Within r2SCAN molecular dynamics, the recoil ejection of Al2Cl6 from the surface of initially bare Al(111), then modified (added Cl: 14.5 per nm²) (kick along the outward normal to the group Al2Cl6 as a whole, which has 1 Al-Cl bond to the surface and whose Al lies 1.21 Å below the highest atom, 0.83 nm² cell at 0 K, one trajectory after a recoil of 4.544 eV, the departing fragment being the kicked atoms with any ligands that hung on them, less any that have broken away) (remark: the fragment may still share charge with the slab where its flight was stopped) is found to have a F_max, restoring force on the departing fragment of 2.03 eV/Å and a rise of the departing fragment at the greatest force of 1.25 Å.